- ZnHgMgS3 in #156, -2.4% biaxial strain in (0001), no Poisson relaxation: PBEsol (remark: doubtful) orientationally averaged electronic relative permittivity ε_r,∞ 6.398, long-wavelength refractive index n_∞ averaged over polarisation directions 2.529
- BaCaOS in Cmcm: r²SCAN theoretical density 3.974 g cm⁻³, mean NN distance 2.516 Å, a-axis lattice constant 4.357 Å, b-axis length 13.46 Å, lattice parameter c 6.428 Å, average distance from the Ca site to its 2 nearest neighbors 2.175 Å
- SnSi2C3 in I-4m2: LDA atomic volume 11.6 Å³ per atom
- tungsten(IV) telluride, two-dimensional structure: PBE E_vac − E_VBM 4.65 eV
- Sn4C3Ge in #38: MACE-MPA-0 (machine-learned potential) lowest zone-center optical phonon frequency (negative if imaginary) 64.00 cm⁻¹
- IrNiCo10 in #156: PET-OMat-S (machine-learned potential) atomic volume 11.3 Å³ per atom
- ZrMg2SiO6 in #146: PBE theoretical density 4.273 g cm⁻³, mean NN distance 1.895 Å, a-axis lattice constant 5.114 Å, lattice parameter c 13.58 Å, average distance from the Zr site to its 6 nearest neighbors 2.123 Å
- ideal beta-cristobalite germanium(IV) oxide: HSE06@PBE computed minimum direct band gap 4.750 eV; vs expt.: GeO2 (rutile, P42/mnm): band gap = 4.68 eV
- TaVSe5 in Pm, on the lattice of TaNbSe5: PBEsol N(E) within ~0.2 eV of E_F 0.519 states/eV per atom, spin polarization near the Fermi level 50.68 %, largest single-site spin moment (m_max) 1.602 μB
- carbon, two-dimensional structure, uniaxially strained in-plane by +0.75%, normal to a shortest lattice vector: LDA energy relative to the unstrained structure 1.121 meV per atom, uniaxial stress as force per unit width (positive for tension) 2.629 N/m
- thallium thiogallate, two-dimensional structure: LDA (remark: without LO-TO splitting) ω_max(Γ) 325 cm⁻¹
- tetrairon mononitride in #166: LDA magnetization M 1.11 μB/atom; vs expt.: Fe4N (Pm-3m): saturation moment per atom = 1.78 μB
- MgGe2HfO5 in #156: rVV10 hole effective mass (harmonic mean over directions) 4.433 m₀
- Pb2LaNbO6 in Fm-3m: SevenNet-l3i5 (machine-learned potential) E_f -2.07 eV atom⁻¹
- CuRbTe in #129, -0.5% isotropic strain within the (001) plane: PET-OMAD-S (machine-learned potential) energy relative to the unstrained structure 0.114 meV per atom, mean biaxial stress (tension positive) -0.125 GPa
- AlAuCl2Br2 in #8: PBE+D3(BJ) E_f -0.92 eV atom⁻¹
- MoZrCrN3 in P3m1, on the lattice of HfZrCrN3: PBE N(E) within ~0.4 eV of E_F 0.477 states/eV per atom, largest single-site spin moment (m_max) 2.225 μB
- SnMn6O8 in #71: PBE+U a-axis lattice constant 6.691 Å, b-axis length 6.993 Å, lattice parameter c 9.890 Å
- Hg2SrCd in #225: PBEsol atomic volume 25.1 Å³ per atom
- WTiO5 in #31, applied [100]–[001] shear of +3.6%: PBEsol energy relative to the unstrained structure 0.959 meV per atom, shear stress τ 0.662 GPa
- rock-salt vanadium(IV) carbide in #225: r²SCAN DOS at E_F 0.540 states/eV per atom, average band velocity magnitude at E_F 4.866 10⁵ m/s
- C40 chromium disilicide in #180: PBEsol a-axis lattice constant 4.367 Å, lattice parameter c 6.316 Å, theoretical density 5.167 g cm⁻³, mean NN distance 2.453 Å, minimum first-shell distance around Cr 2.454 Å, longest Cr–X distance (X = first-shell neighbor) 2.523 Å; vs expt.: a = 4.428, c = 6.369 Å (hexagonal CrSi2 type, 300 K), density = 4.98 g/cm³ (300 K)
- 1T-PtSe2 in P-3m1: PBE+D3(BJ) (remark: doubtful) N(E) within ~0.2 eV of E_F 0.234 states/eV per atom, average band velocity magnitude at E_F 4.331 10⁵ m/s
- CoPtSi2Ge2 in R-3m: revTPSS computed E_g 0.00 eV
- AgNaSe in #139: LAK (remark: doubtful: the cell isn't fully relaxed) atomic volume 32.3 Å³ per atom
- VNbN2 in #25, -0.8% isotropic strain within the (001) plane: PBE atomic volume 9.7 Å³ per atom
- AlBN2 in #8, -0.8% isotropic strain within the (100) plane: LDA atomic volume 8.7 Å³ per atom
- Fe2Ni4GeSi in P4/mmm: LDA a-axis lattice constant 3.501 Å, lattice parameter c 6.936 Å, theoretical density 8.736 g cm⁻³, mean NN distance 2.444 Å, minimum first-shell distance around Fe 2.434 Å, longest Fe–X distance (X = first-shell neighbor) 2.494 Å
- PbB2CGe in Ima2: MACE-MPA-0 (machine-learned potential) E_f 0.48 eV atom⁻¹
- FeTa3S6 in #182, -1.5% [0001] uniaxial strain, lateral dimensions fixed: r²SCAN N(E) within ~0.4 eV of E_F 0.227 states/eV per atom, spin polarization near the Fermi level 17.08 %, largest single-site spin moment (m_max) 0.783 μB
- BiZr6Sb in #187: SevenNet-l3i5 (machine-learned potential) Voigt–Reuss–Hill shear modulus 17.26 GPa, E_VRH 49.08 GPa, second-order elastic constant C11 130.6 GPa, second-order elastic constant C12 95.75 GPa, second-order elastic constant C13 81.84 GPa, second-order elastic constant C33 161.1 GPa
- ZrSi4GeN8 in #82: mBJ computed minimum direct band gap 3.589 eV